Simulation summary

crystal & symmetry & case & method & remark & result \\
\hline
Al$_3$CrO$_8$Zn$_2$ & No. 166 & neutral antisite zinc on the aluminum sublattice, 28-atom cell & SCAN+rVV10 & - & net spin magnetic moment per cell 5 μB; highest spin moment of any atom 2.562 μB \\
ClMoO$_4$Sm & No. 12 & oxygen-site nitrogen (site 1 of 3), 12.5% N & GGA-PBEsol & - & net spin magnetic moment per cell 9 μB; highest spin moment of any atom 4.880 μB \\
InNi$_3$ & No. 194 & indium-site antimony, 1 in 6 & HSE03 & doubtful & net spin magnetic moment per cell 9.117 μB \\
Au$_2$Cs$_3$P$_2$Rb & No. 6 & neutral phosphorus monovacancy (6-fold site), 32-atom cell & B3PW91 & doubtful & net spin magnetic moment per cell 1 μB \\
Al$_5$As$_5$In$_2$P$_2$ & No. 8 & neutral phosphorus monovacancy (next to 4 Al), 42-atom cell & DFT-LDA & doubtful & net spin magnetic moment per cell 0.493 μB; highest spin moment of any atom 0.033 μB \\
Mo$_3$Te$_8$V & No. 187 & neutral tellurium monovacancy (site 3 of 4), 36-atom cell & vdW-DF-cx & doubtful: the moment doesn't fit the electron count, so bands are partly filled on this k-mesh & net spin magnetic moment per cell 4.626 μB; highest spin moment of any atom 0.917 μB \\
Ca$_5$MnSe$_6$ & No. 12 & selenium-site antimony (site 2 of 2), 1 in 18 & N12 & - & net spin magnetic moment per cell 14 μB; highest spin moment of any atom 4.291 μB \\
Ga$_2$GeMg$_3$O$_8$ & No. 8 & neutral antisite magnesium on the gallium sublattice (site 2 of 2), 28-atom cell & GGA-PBEsol & - & net spin magnetic moment per cell 1 μB; highest spin moment of any atom 0.170 μB \\
chromium antimony triselenide & No. 62 & chromium-site titanium, 1 in 8 & r2SCAN meta-GGA & - & net spin magnetic moment per cell 22 μB; highest spin moment of any atom 3.163 μB \\
Cl$_6$K$_2$S & No. 225 & chlorine-site selenium, 1 in 24 & DD-RSH-CAM & - & net spin magnetic moment per cell 1 μB; highest spin moment of any atom 0.564 μB \\
CsInVCl6 & P312 & neutral Cl vacancy, 27-atom cell & GAM & not the ground state & net spin magnetic moment per cell 8 μB; highest spin moment of any atom 2.568 μB \\
BeAg2SnSe4 & I-4 & Cl substituting for Se, 1 in 16 & r2SCAN meta-GGA & - & net spin magnetic moment per cell 1 μB; highest spin moment of any atom 0.196 μB \\
Al6BP7 & R3m & neutral P interstitial, 42-atom cell & HSE06 hybrid DFT & doubtful & net spin magnetic moment per cell 0.500 μB; highest spin moment of any atom 0.115 μB \\
TiSiC2 & P-4m2 & B substituting for C, 1 in 16 & optB88-vdW & - & net spin magnetic moment per cell 1 μB; highest spin moment of any atom 0.247 μB \\
Pt3Ni4Ge4 & P3m1 & Fe substituting for Pt (14-fold site), 1 in 9 & r2SCAN meta-GGA & doubtful & net spin magnetic moment per cell 2.032 μB \\
TaS2H & R3m & P substituting for S (site 1 of 2), 1 in 14 & mBEEF & - & net spin magnetic moment per cell 1 μB; highest spin moment of any atom 0.263 μB \\
MgLa2TiO6 & C2/m & N substituting for O (5-fold site), 1 in 18 & r2SCAN+D3(BJ) & - & net spin magnetic moment per cell 1 μB; highest spin moment of any atom 0.656 μB \\
IrLi$_3$O$_4$ & No. 2 & lithium-site potassium (site 1 of 2), 1 in 18 & r2SCAN+D3(BJ)-ATM & - & net spin magnetic moment per cell 0.000 μB; highest spin moment of any atom 0.941 μB \\
rhombohedral antimony telluride & No. 166 & antimony-site niobium, 1 in 14 & r2SCAN meta-GGA & - & net spin magnetic moment per cell 2 μB; highest spin moment of any atom 1.540 μB \\
lanthanum stannate & No. 227 & oxygen-site carbon (next to 2 Sn), 1 in 28 & GGA-PBEsol & - & net spin magnetic moment per cell 2 μB \\
InN$_2$Sc & No. 47 & neutral indium monovacancy (site 1 of 2), 24-atom cell & r2SCAN meta-GGA & doubtful: the moment doesn't fit the electron count, so bands are partly filled on this k-mesh & net spin magnetic moment per cell 2.78 μB; highest spin moment of any atom 0.510 μB \\
tribarium silicate & No. 215 & silicon-site bismuth, 1 in 4 & DFT-LDA & - & net spin magnetic moment per cell 0.999 μB; highest spin moment of any atom 0.158 μB \\
K2ScTlBr6 & R3 & neutral Br vacancy (site 2 of 2), 30-atom cell & r2SCAN meta-GGA & - & net spin magnetic moment per cell 1 μB; highest spin moment of any atom 0.446 μB \\
Gd$_3$InO$_6$ & No. 148 & indium-site zinc (site 2 of 2), 1 in 4 & N12 & - & net spin magnetic moment per cell 83 μB; highest spin moment of any atom 6.736 μB \\